Formula	Symmetry	System	Theory	Remark	net magnetic moment μ [μB/atom]
AgCo₃In₄Ni₃Pd	Pm, no. 6	-	LDA	-	0.31
CrPdSb₂	-	thin film exposing the (10-10) face, approximately 7 Å thick	GGA-PBEsol	-	0.77
tetragonal iron hemiboride	-	(101)-oriented surface, 8.0 Å thick	GGA-PBE	-	1.30
G-phase Al₁₂Mn	-	(001)-oriented surface, 3.7 Å thick	GGA-PBEsol	-	0.19
C14 TaCo2	P63/mmc	(10-10) surface, 12.4 Å film	GGA-PBE	-	0.15
Bi₂CaMn	P4/nmm, no. 129	(100)-oriented surface, 6.8 Å thick	GGA-PBE	not the ground state	0.65
Fe₃Ge₂HfMn₃Si₄	P1, no. 1	-	GGA-PBEsol	not the ground state	0.66
hcp cobalt metal	P6₃/mmc, no. 194	(0001)-oriented surface, 4.0 Å thick	LDA	-	1.72
europous oxide (EuO)	-	thin film exposing the (110) face, approximately 9 Å thick	HSE	-	3.50
Br₂CoCrS₂	Pmm2, no. 25	free-standing 2D crystal, 2 ML	rev-vdW-DF2	-	0.50
Fe₉MnN₃Ti₂	P-3m1, no. 164	-	RPBE	-	0.56
Co₂Mo	Fd-3m, no. 227	-	GGA-PBE	-	0.61
CrNbSe2S2	-	sheet	PW91	-	0.41
Co₃Pd	Imm2, no. 44	(100)-oriented surface, 6.4 Å thick	GGA-PBEsol	-	1.49
Co₂Ni₃	Immm, no. 71	(001)-oriented surface, 18.4 Å thick	LDA	-	1.02
Fe12SnPbBi2	P-6m2	-	GGA-PBE	-	1.82
AlMn₂Ta	Fm-3m, no. 225	-	GGA-PBE	-	0.50
MnO₃V	R3c, no. 161	-	LAK	-	1.20
TiNbO4	I-4m2	-	GGA-PBEsol	-	0.09
CoNi₃	P6₃/mmc, no. 194	(0001)-oriented surface, 8.0 Å thick	LDA	-	0.92
Co4PdPtNi8	P2/m	-	r²SCAN	-	0.99
FePt₄Y	P-6m2, no. 187	-	r²SCAN	-	0.58
CoCs₂F₆Li	R-3m, no. 166	-	GGA-PBEsol	-	0.40
IrPt	-	thin film exposing the (010) face, approx. thickness 8 Å, Ni instead of the outermost Ir	GGA-PBEsol	-	0.14